Simulation summary

Within one-shot HSE06 on r2SCAN+rVV10 orbitals and geometries, a free-standing Hf0.5Zr0.5O2 slab (parent phase: monoclinic P21/c, orientation: (010), cation layers: 6) (cations ordered in alternating Hf and Zr planes, 2 H2O per surface, in-plane cell area 27 Å²) (remark: not checked against measurements; sensitive to the arrangement of H; the k-mesh can miss a band edge) is found to have an electron affinity (from the bulk band edge, mean of both faces) of 1.29 eV.

a free-standing ZrO2 slab (parent phase: tetragonal P42/nmc, orientation: (001), cation layers: 6) (Miller indices refer to a 3.6 × 3.6 × 5.2 Å cell, 1×2 supercell, clean surfaces) was studied in r2SCAN+rVV10 (remark: not checked against measurements; the k-mesh can miss a band edge), where its electron affinity (from the bulk band edge, mean of both faces) equals 3.53 eV.

Within r2SCAN+rVV10, a polar o-phase (Pca21) HfO2 (010) film with 6 layers of metal ions and vacuum on both sides (c as the polar axis, 1 O removed from each side per 26 Å² cell, 2 F added for every O removed) (remark: not checked against measurements; the k-mesh can miss a band edge) is found to have an electron affinity (from the bulk band edge, mean of both faces) of 4.08 eV.